Simulation summary

Within DFT-r2SCAN, the fcc Co (110) surface (t$_{film}$ = 5.0 Å) (remark: doubtful: it includes the strain energy of another functional's geometry) is found to have an E$_{surf}$ of 2.72 J m-2. In experiments on Co (Fm-3m), the mean surface energy is 1.95 J/m² (solid-vapour, near melting point).
The (010) surface of NbMnP [Pnma] (7.1 Å film) was studied in DFT-r2SCAN (remark: doubtful: it includes the strain energy of another functional's geometry), where its E$_{surf}$ equals 2.21 J m-2.